[r²SCAN+U+rVV10] K4VBr6 (No. 229): calculated Eg^dir = 3.16 eV
[r²SCAN+rVV10] Pd5Br2Cl8 (No. 8): calculated Eg^dir = 0.85 eV
[HSE06 hybrid DFT] CsBaTa2S6 (No. 164): calculated Eg^dir = 0.90 eV
[r2SCAN meta-GGA] Rb2K4O3 (Immm): calculated Eg^dir = 2.16 eV